PBE0-D3(BJ) run on gas-phase reaction VCl3Br → VCl3 + Br finished: V-Br bond distance to the departing ligand in the reactant complex = 2.272 Å, total Wiberg-Mayer bond order to the dissociating ligand = 1.09, reciprocal of the compliance constant of the bond that breaks = 232 N/m, atoms-in-molecules (AIM) charge on the leaving ligand in the reactant = -0.42 e, vertical electronic dissociation energy (unrelaxed fragments) = 279 kJ mol⁻¹